With harmonic transition-state theory on r²SCAN+rVV10//rev-vdW-DF2, we obtain for the reaction Al(CH3CH(CH2)CH3)(Me-amd)* → Al(CH3CH(CH2)CH3)* + Me-amd* on Al/Cu-terminated η2-CuAl(001) (axes b < c < a) (Me-amd: N,N'-dimethylacetamidinate) (remark: the same calculation in rev-vdW-DF2 missed its lab check on barriers; a much lower path may exist) a log10 of the forward rate constant in s⁻¹ at 200 °C of 1.5, a log10 of the forward rate constant in s⁻¹ at 300 °C of 3.8, a log10 of the forward rate constant in s⁻¹ at 400 °C of 5.3 and a log10 kb (s⁻¹ per site, unit coverages) at 300 °C of 7.5.
With harmonic transition-state theory on optB88-vdW//rev-vdW-DF2, we obtain for the reaction Rh(Me-amd)(CO)2* → Rh(CH3NC(CH3)NCH2)(CO)2* + H* on Rh(111) (Me-amd: N,N'-dimethylacetamidinate) (remark: the same calculation in rev-vdW-DF2 missed its lab check on barriers; a ligand is bound by another atom than usual) a log10 of the forward rate constant in s⁻¹ at 200 °C of 7.8, a log10 of the forward rate constant in s⁻¹ at 300 °C of 8.9 and a log10 of the forward rate constant in s⁻¹ at 400 °C of 9.7.
Calculations on the reaction Ni(CH2CHCH2)(Cp)* → Ni(CH2CHCH2)* + (Cp)* on Al/Ni-terminated NiAl(110) precovered with 4.3 C2H5 per nm² (simulation cell of 0.94 nm² in the surface plane) with harmonic transition-state theory on optB88-vdW//rev-vdW-DF2 (remark: the same calculation in rev-vdW-DF2 missed its lab check on clean surfaces' barriers; the layer rearranges into a higher form than its reference, and a lower one may exist; a lower path, on which other bonds change too, may exist; a lower path may have been missed; only an estimate, as no saddle converged; may be too fast, as any rise to the separated fragments isn't counted) yield a log10 of the forward rate constant in s⁻¹ at 200 °C of -14.6, a log10 of the forward rate constant in s⁻¹ at 300 °C of -9.9, a log10 of the forward rate constant in s⁻¹ at 400 °C of -6.7 and a log10 of the reactive uptake coefficient at 300 °C, excluding site blocking by the layer of -23.2.
With harmonic transition-state theory on optB88-vdW//rev-vdW-DF2, we obtain for SiH3CH3* dissociation to CH3* and SiH3* on Si-precovered, Si-terminated CoSi2(111) (16.1 added atoms/nm²) (simulation cell of 1.12 nm² in the surface plane) (remark: the same calculation in rev-vdW-DF2 missed its lab check on clean surfaces' barriers) a log10 of the forward rate constant in s⁻¹ at 200 °C of -5.4, a log10 of the forward rate constant in s⁻¹ at 300 °C of -2.5, a log10 of the forward rate constant in s⁻¹ at 400 °C of -0.5, a log10 kb (s⁻¹ per site, unit coverages) at 300 °C of -10.8 and a log₁₀ of the surface reaction probability per collision from the gas phase at 300 °C of -14.6.